First-principles data

When a neutral vacant Ru site in Hf2Ru6C (#225) (36-site supercell) is calculated with r2SCAN+SOC, the N(E) within ~0.4 eV of EF is 0.889 states/eV per atom. When C incorporated on the O sublattice in ceria (CeO2) (6.25% C-doped) is calculated with PBEsol+D3(BJ), the calculated width of the largest electronic gap close to EF is 0.681 eV and the calculated energy separation between the highest filled and lowest empty states is 0.000 eV. In the lab, undoped CeO2 (cubic, Fm-3m) shows a band gap of 3.2 eV. We ran LDA on Mg3Si2 (P43212) and found that its N(E) within ~0.4 eV of EF is 0.325 states/eV per atom. We ran PET-OMat-S (machine-learned potential) on Sr3As2 (#164) (remark: doubtful: it relaxed to a cell whose proportions differ from the given one's by over 8%) and found that its atomic volume is 34.3 Å^3/atom. When Sb incorporated on the Se sublattice (site 1 of 3) in Hg5ZnS3Se3 (#156) (substitution level 1/9) is calculated with GAM, the energy of substitution is 1.18 eV. We ran PET-MAD-S 1.6 (machine-learned potential) on Ta2NbAl2 (P4/mbm) and found that its ΔHf is -0.27 eV/atom. When a neutral vacant Pb site (site 3 of 3) in PbCdS2 (#1) (24-site supercell) is calculated with r2SCAN+rVV10, the calculated width of the largest electronic gap close to EF is 1.309 eV and the calculated energy separation between the highest filled and lowest empty states is 0.000 eV. When a neutral vacant vanadium site (site 1 of 2) in ordered VW0.5Mo0.5Te4 (#156) (48-site supercell) is calculated with r2SCAN+rVV10 (remark: doubtful: the moment doesn't fit the electron count, so bands are partly filled on this k-mesh), the net spin magnetisation per cell is 5.256 μB and the maximum site-projected spin moment is 1.248 μB. When Ta incorporated on the vanadium sublattice in L10 VIr (substitution level 1/16) is calculated with optB88-vdW, the N(E) within ~0.4 eV of EF is 1.041 states/eV per atom. We ran PBEsol+DMFT on Y incorporated on the Sc sublattice in pyrochlore Sc2Mn2O7 (substitution level 1/8) and found that its maximum dynamically screened moment of a d shell in the paramagnetic state is 2.971 μB and its instantaneous d-shell moment (maximum over sites) is 3.175 μB. When RbNiBr3 (#194) is calculated with r2SCAN (remark: not the ground state), the maximum site-projected spin moment is 1.545 μB. When a neutral vacant N site (site 3 of 4) in ordered Sc0.625In0.375N (#47) (32-atom simulation cell, with respect to the elemental phases) is calculated with N12 (remark: doubtful: it includes the strain energy of another functional's geometry), the ΔEf is 2.02 eV. We ran LDA on BaCu2InS4 (I-42m) (remark: doubtful: it includes the strain energy of another functional's geometry) and found that its ΔHf is -0.85 eV/atom. When Hf2TaC2N (P3m1) is calculated with OFR2 (remark: doubtful: it includes the strain energy of another functional's geometry), the ΔHf is -1.25 eV/atom. We ran HSE06 on the (100) facet of Au3In4Sb2 (#71) (9.3 Å thick) and found that its calculated Eg is 0.00 eV. We ran BEEF-vdW on the (100) surface of Sr2IrO3 (Immm) (3.6 Å film) and found that its N(E) within ~0.2 eV of EF is 0.480 states/eV per atom. We ran HSE06 on the (001) surface of FrVTe2 (C2/c) (11.3 Å film) (remark: doubtful) and found that its EA is 4.00 eV. When CaNi3O4 (#223) is calculated with r2SCAN, the N(E) within ~0.4 eV of EF is 0.290 states/eV per atom. When P incorporated on the Ge sublattice (site 1 of 5) in Sn3Si3CGe5 (#8) (substitution level 1/15) is calculated with HSE06, the N(E) within ~0.4 eV of EF is 0.119 states/eV per atom. We ran LDA on Cs2AgCuBrCl5 (#42) (remark: doubtful: it includes the strain energy of another functional's geometry) and found that its ΔHf is -1.30 eV/atom. We ran SevenNet-l3i5 (machine-learned potential) on vanadium incorporated on the Ti sublattice in TiNb2Mo5 (#139) (substitution level 1/4) and found that its energy of substitution is 0.46 eV. When MnCr2TeO8 (#65) is calculated with PBEsol (remark: not the ground state; without LO-TO splitting), the highest phonon wavenumber at q = 0 (without LO–TO splitting) is 671 1/cm. We ran HSE06 on P incorporated on the F sublattice in Sr5Pb3F (#69) (substitution level 1/4) (remark: doubtful: a label or description may not fit the structure that was computed) and found that its N(E) within ~0.4 eV of EF is 0.448 states/eV per atom. When the (110) surface of ScHfZn2 (Fm-3m) (4.6 Å film) is calculated with PBEsol, the N(E) within ~0.2 eV of EF is 1.517 states/eV per atom. When Sb incorporated on the Te sublattice in 2H-WTe2 (substitution level 1/16) is calculated with r2SCAN+rVV10, the lattice parameter a is 3.557 Å, the cell length c is 13.97 Å, the avg. dopant–NN distance (3 neighbors) is 2.735 Å and the change in average atomic volume is -1.257 %. When the (0001) facet of Ir2In3 (#164) (16.5 Å thick) is calculated with r2SCAN, the surface energy is 1.10 J m⁻². We ran PBEsol on a neutral Te-on-In antisite defect (6-fold site) in ordered In0.5Ga0.5S0.75Te0.25 (#6) (32-atom simulation cell, with respect to the elemental phases) (remark: doubtful: it relaxed to a cell whose proportions differ from the given one's by over 8%) and found that its ΔEf is 1.60 eV. When Sn incorporated on the Cd sublattice (site 4 of 4) in ordered Cd0.5Zn0.5O (#8) (substitution level 1/8) is calculated with PET-OMAD-S (machine-learned potential), the energy of substitution is -0.39 eV. When a neutral vacant Ti site (site 1 of 2) in ZrTi2VS8 (#2) (36-site supercell) is calculated with PBEsol+DMFT, the maximum dynamically screened moment of a d shell in the paramagnetic state is 0.090 μB and the instantaneous d-shell moment (maximum over sites) is 1.762 μB. We ran PBEsol on CoPdSb2 (#164) and found that its atomic volume is 18.1 Å^3/atom. We ran DD-RSH-CAM on tetragonal BaTiO3 (P4mm) and found that its calculated Eg is 4.50 eV. In experiments on BaTiO3 (P4mm), the band gap is 3.3 eV (perovskite, approximate). We ran SOGGA on Sc6Bi3SbTe2 (#5) and found that its N(E) within ~0.4 eV of EF is 0.490 states/eV per atom.